Computed values

Ba1 Cu4 O4 Sr1 in I-4m2 was studied in TM (remark: doubtful: it includes the strain energy of another functional's geometry), where its enthalpy of mixing ΔH_mix from the I41/amd end members BaCu2O2 and SrCu2O2 equals 8.474 meV/atom.